{"compound": "Co8 Nb1 Ti3", "space_group": "#115", "method": "DFT-PBE", "density of states N(E) averaged over approximately E_F ± 0.4 eV [states/eV per atom]": 1.412}
{"compound": "Bi2 Cl1 N1 Y2", "space_group": "#156", "method": "r2SCAN+rVV10", "density of states N(E) averaged over approximately E_F ± 0.4 eV [states/eV per atom]": 0.516}
{"compound": "C1 Si3", "space_group": "#156", "system": "at 6 gigapascals", "method": "DFT-r2SCAN", "density of states N(E) averaged over approximately E_F ± 0.4 eV [states/eV per atom]": 0.265}
{"compound": "Ga4 Na9", "space_group": "#63", "system": "+3% (001) biaxial strain", "method": "DFT-r2SCAN", "remark": "doubtful", "density of states N(E) averaged over approximately E_F ± 0.4 eV [states/eV per atom]": 0.358}
{"compound": "Co5 Pd3 Si8", "space_group": "#8", "system": "+3% [100] uniaxial strain", "method": "DFT-PBE", "density of states N(E) averaged over approximately E_F ± 0.4 eV [states/eV per atom]": 0.350, "ΔE vs. the undeformed cell [meV per atom]": 6.283, "uniaxial normal stress (compression negative) [GPa]": 5.234}
{"compound": "C2 Si1 Ta1 Ti2", "space_group": "#186", "system": "+2.25% (0001) biaxial strain", "method": "DFT-PBE", "density of states N(E) averaged over approximately E_F ± 0.4 eV [states/eV per atom]": 0.357, "average in-plane stress (σ_xx + σ_yy)/2 (tensile > 0) [GPa]": 6.684}
{"compound": "ZrPdNi2Si4", "space_group": "Pm", "method": "DFT (LDA)", "density of states N(E) averaged over approximately E_F ± 0.4 eV [states/eV per atom]": 0.424}
{"compound": "Lu2Zn17", "space_group": "R-3m", "method": "DFT-r2SCAN", "density of states N(E) averaged over approximately E_F ± 0.4 eV [states/eV per atom]": 0.211}